First-principles data

DFT-r2SCAN gives Ca$_4$MnHgO$_6$ [C2/m, No. 12] an average distance between Hg and its 6 nearest neighbours of 2.480 Å and an average distance between Mn and its 6 nearest neighbours of 2.275 Å.